DD-PBE0 on HSE06 geometries gives the Ge_{Si}–V_{N} center in beta-Si3N4 (charge 0, spin 1/2, on the N site with 3 Si at a mean 1.73 Å, about Cs symmetry, nucleus: Si with 3 N at 1.71 to 1.73 Å, 3.25 Å from the atom with the most spin) (remark: the isotropic part lacks core polarization) a ²⁹Si isotropic hyperfine coupling constant of -381 MHz and an axial spin-dipolar term b of the ²⁹Si A-tensor (A∥ = a_iso + 2b) of -28.4 MHz.
HSE06 hybrid DFT gives the Al_{Si}–H_{i} center in 4H-SiC (4H polytype, charge -1, spin 1/2, on the quasi-cubic site of Si, about Cs symmetry, nucleus: Si with 4 C at 1.88 to 1.89 Å, 3.98 Å from the atom with the most spin) (remark: this charge is never the stable one; the isotropic part lacks core polarization) a ²⁹Si isotropic hyperfine coupling constant of -30.3 MHz and an axial spin-dipolar term b of the ²⁹Si A-tensor (A∥ = a_iso + 2b) of -2.94 MHz.
HSE06 hybrid DFT predicts that the Hf_{i} defect in c-Si (charge +2, spin 1, about C3v symmetry, nucleus: Si with 4 Si at 2.35 to 2.36 Å, 5.96 Å from the atom with the most spin, mean of 3 alike) (remark: the ground state is unsure; the isotropic part lacks core polarization) has a ²⁹Si isotropic hyperfine coupling constant of -6.46 MHz and an axial spin-dipolar term b of the ²⁹Si A-tensor (A∥ = a_iso + 2b) of -0.29 MHz.
DD-PBE0 on HSE06 geometries predicts that B on Si's site next to interstitial H in alpha-quartz SiO2 (P3221) (charge +1, spin 1/2, about C1 symmetry, nucleus: Si with 4 O at 1.60 to 1.65 Å, 3.39 Å from the atom with the most spin) (remark: HSE06, which gave the structure, may spread the hole too far; the isotropic part lacks core polarization) has a ²⁹Si isotropic hyperfine coupling constant of 9.69 MHz and an axial spin-dipolar term b of the ²⁹Si A-tensor (A∥ = a_iso + 2b) of -0.34 MHz.
PBEsol on HSE06 geometries gives the B_{Si}–V_{Si} center in zinc-blende Si0.5Ge0.5 (F-43m) (an ordered alloy, charge -1, spin 1, about Cs symmetry, nucleus: Si with 4 Ge at 2.40 to 2.41 Å, 9.67 Å from the atom with the most spin, mean of 2 alike) (remark: the isotropic part lacks core polarization) a ²⁹Si isotropic hyperfine coupling constant of -5.73 MHz and an axial spin-dipolar term b of the ²⁹Si A-tensor (A∥ = a_iso + 2b) of -1.11 MHz.
r2SCAN on HSE06 geometries gives B on Si's site in Si2N2O (Cmc21) (charge +1, spin 1, about C1 symmetry, nucleus: Si with 1 O at 1.61 Å and 3 N at 1.70 to 1.82 Å, 3.4 Å from the atom with the most spin, mean of 2 alike) (remark: the isotropic part lacks core polarization) a ²⁹Si isotropic hyperfine coupling constant of 12.9 MHz and an axial spin-dipolar term b of the ²⁹Si A-tensor (A∥ = a_iso + 2b) of -0.27 MHz.